| Compound | Symmetry | Theory | Result |
|---|---|---|---|
| Ba3In2O6 | I4/mmm | r²SCAN for the defects, against the other code's G0W0 band edges | p-type doping limit above G0W0's valence-band top 1.00 eV; n-type doping limit below G0W0's conduction-band bottom -0.38 eV |
| Ti11Ba2O24 | P1, triclinic | r²SCAN for the defects, against the other code's G0W0 band edges | p-type doping limit above G0W0's valence-band top 2.66 eV; n-type doping limit below G0W0's conduction-band bottom 0.22 eV |
| Ruddlesden-Popper TiSr2O4 | - | r²SCAN for the defects, against the other code's G0W0 band edges | p-type doping limit above G0W0's valence-band top 1.15 eV; n-type doping limit below G0W0's conduction-band bottom -1.22 eV |
| Mg2ZnO3 | Cmcm | r²SCAN for the defects, against the other code's G0W0 band edges | p-type doping limit above G0W0's valence-band top 0.73 eV; n-type doping limit below G0W0's conduction-band bottom -0.03 eV |
| wolframite NbInO4 | - | r²SCAN for the defects, against the other code's G0W0 band edges | p-type doping limit above G0W0's valence-band top 2.14 eV; n-type doping limit below G0W0's conduction-band bottom 0.30 eV |
| orthorhombic ZnGeN2 | Pna21, orthorhombic | r²SCAN for the defects, against the other code's G0W0 band edges | p-type doping limit above G0W0's valence-band top 1.66 eV; n-type doping limit below G0W0's conduction-band bottom -0.23 eV |
| Ga6Sr4O13 | Iba2, orthorhombic | r²SCAN for the defects, against the other code's G0W0 band edges | p-type doping limit above G0W0's valence-band top 1.21 eV |
| perovskite GaDyO3 | - | r²SCAN for the defects, against the other code's G0W0 band edges | p-type doping limit above G0W0's valence-band top 1.60 eV; n-type doping limit below G0W0's conduction-band bottom 1.33 eV |
| Sn9TiO20 | C2/m, monoclinic | r²SCAN for the defects, against the other code's G0W0 band edges | p-type doping limit above G0W0's valence-band top 1.26 eV; n-type doping limit below G0W0's conduction-band bottom -1.60 eV |
| wurtzite MgTe | P63mc | r²SCAN for the defects, against the other code's G0W0 band edges | p-type doping limit above G0W0's valence-band top 0.92 eV; n-type doping limit below G0W0's conduction-band bottom -0.07 eV |
| cubic ZrBaO3 | Pm-3m, cubic | r²SCAN for the defects, against the other code's G0W0 band edges | p-type doping limit above G0W0's valence-band top 1.17 eV; n-type doping limit below G0W0's conduction-band bottom -0.50 eV |
| Mg2Sn3O8 | P63mc | r²SCAN for the defects, against the other code's G0W0 band edges | p-type doping limit above G0W0's valence-band top 2.69 eV; n-type doping limit below G0W0's conduction-band bottom -0.13 eV |
| Hf2MgO5 | Cmcm, orthorhombic | r²SCAN for the defects, against the other code's G0W0 band edges | p-type doping limit above G0W0's valence-band top 2.89 eV; n-type doping limit below G0W0's conduction-band bottom 0.78 eV |
| Ruddlesden–Popper Ti2Sr3O7 | - | r²SCAN for the defects, against the other code's G0W0 band edges | p-type doping limit above G0W0's valence-band top 1.50 eV; n-type doping limit below G0W0's conduction-band bottom -1.14 eV |
| Zn3MgO4 | Cm, monoclinic | r²SCAN for the defects, against the other code's G0W0 band edges | p-type doping limit above G0W0's valence-band top 0.77 eV; n-type doping limit below G0W0's conduction-band bottom -1.47 eV |
| BiLa3S6 | P21/m, monoclinic | r²SCAN for the defects, against the other code's G0W0 band edges | p-type doping limit above G0W0's valence-band top 0.97 eV; n-type doping limit below G0W0's conduction-band bottom 0.10 eV |
| LiNbO2 | P63/mmc | r²SCAN for the defects, against the other code's G0W0 band edges | p-type doping limit above G0W0's valence-band top -0.79 eV; n-type doping limit below G0W0's conduction-band bottom 0.24 eV |
| NbLa3O7 | Cmcm, orthorhombic | r²SCAN for the defects, against the other code's G0W0 band edges | p-type doping limit above G0W0's valence-band top 1.81 eV; n-type doping limit below G0W0's conduction-band bottom 0.25 eV |
| ScAgBa2O4 | P4/mmm, tetragonal | r²SCAN for the defects, against the other code's G0W0 band edges | p-type doping limit above G0W0's valence-band top 0.88 eV; n-type doping limit below G0W0's conduction-band bottom 0.84 eV |
| Bi4O7 | P-1, triclinic | r²SCAN for the defects, against the other code's G0W0 band edges | p-type doping limit above G0W0's valence-band top 0.89 eV |
| Ruddlesden-Popper SnBa2O4 | I4/mmm, tetragonal | r²SCAN for the defects, against the other code's G0W0 band edges | p-type doping limit above G0W0's valence-band top 1.19 eV; n-type doping limit below G0W0's conduction-band bottom 0.10 eV |
| Sn2La2O7 | Fd-3m, cubic | r²SCAN for the defects, against the other code's G0W0 band edges | p-type doping limit above G0W0's valence-band top 1.45 eV; n-type doping limit below G0W0's conduction-band bottom 0.16 eV |
| ScAuBa2O4 | P4/mmm, tetragonal | r²SCAN for the defects, against the other code's G0W0 band edges | p-type doping limit above G0W0's valence-band top 0.89 eV; n-type doping limit below G0W0's conduction-band bottom 0.26 eV |
| Sn3GeO5 | P21 | r²SCAN for the defects, against the other code's G0W0 band edges | p-type doping limit above G0W0's valence-band top 1.02 eV |